Calculated properties

When monoclinic VTaGe₂Si₂ (C2) is calculated with vdW-DF-cx, the density of states within about 0.2 eV of the Fermi level is 0.495 states/eV per atom.
We ran TPSS on Bi-IV (Cmce) (+1.8% shear strain between [010] and [100]) (remark: doubtful: the k-mesh, or the interpolation on it, may be too coarse) and found that its density of states within about 0.2 eV of the Fermi level is 0.553 states/eV per atom.
We ran GGA-PBE on monoclinic HfVNb₂N₄ (P2/m) (-1.6% biaxial strain in the (100) plane) and found that its density of states within about 0.2 eV of the Fermi level is 0.529 states/eV per atom, its energy relative to the unstrained cell is 7.172 meV/atom and its mean in-plane stress, positive in tension is -6.742 GPa.
We ran GGA-PBEsol on monoclinic ZrTaWSi₆ (P2) (+1.5% uniaxial strain along [010], other dimensions held) and found that its density of states within about 0.2 eV of the Fermi level is 0.313 states/eV per atom, its energy relative to the unstrained cell is 4.598 meV/atom and its uniaxial stress, positive in tension is 6.541 GPa.
When ZrReS3Te (P3m1) (+2.4% biaxial strain in the (0001) plane, other dimensions held) is calculated with optB88-vdW, the density of states within about 0.2 eV of the Fermi level is 0.740 states/eV per atom.
We ran LAK on orthorhombic Pb₂SbVO₆ (Amm2) and found that its density of states within about 0.2 eV of the Fermi level is 0.271 states/eV per atom, its spin polarisation near the Fermi level is 85.19 % and its largest spin moment on one atom is 1.615 μB.
When monoclinic Cu₃PS₄ (Pm) (-0.8% biaxial strain in the (001) plane) is calculated with LDA, the density of states within about 0.2 eV of the Fermi level is 0.351 states/eV per atom, the energy relative to the unstrained cell is 1.293 meV/atom and the mean in-plane stress, positive in tension is -1.558 GPa.
When NiAs-type TiS (+0.8% uniaxial strain along [0001]) is calculated with GGA-PBEsol, the density of states within about 0.2 eV of the Fermi level is 0.530 states/eV per atom, the energy relative to the unstrained cell is 0.484 meV/atom and the uniaxial stress, positive in tension is 2.039 GPa.
When rock-salt TiN is calculated with GGA-PBE, the density of states within about 0.2 eV of the Fermi level is 0.429 states/eV per atom and the mean Fermi velocity is 6.951 10⁵ m/s.
When orthorhombic HfTa₃Si₄ (Pmm2) is calculated with SCAN, the density of states within about 0.2 eV of the Fermi level is 0.400 states/eV per atom.
We ran rSCAN on tetragonal CuPt (P4/mmm) and found that its density of states within about 0.2 eV of the Fermi level is 0.772 states/eV per atom and its mean Fermi velocity is 4.598 10⁵ m/s.
We ran BLYP on Ir2PtNiSi4 (Pm) (-2.4% biaxial strain in the (100) plane, other dimensions held) and found that its density of states within about 0.2 eV of the Fermi level is 0.247 states/eV per atom.
We ran revPBE on awaruite (Ni₃Fe) and found that its density of states within about 0.2 eV of the Fermi level is 0.723 states/eV per atom, its mean Fermi velocity is 3.054 10⁵ m/s, its spin polarisation near the Fermi level is -57.65 % and its largest spin moment on one atom is 2.884 μB. In the lab, Ni3Fe (Pm-3m) shows an ordered moment of 3 μB (for Fe, ordered alloy, approximate value, neutron scattering).
When orthorhombic TaNbNi₆ (Pmm2) is calculated with WC, the density of states within about 0.2 eV of the Fermi level is 0.651 states/eV per atom.
We ran r²SCAN on antiperovskite Cr₃GaN and found that its density of states within about 0.2 eV of the Fermi level is 0.889 states/eV per atom.
We ran GGA-PBEsol on rhombohedral Pd₃In₂ (R3̄m) and found that its density of states within about 0.2 eV of the Fermi level is 0.415 states/eV per atom.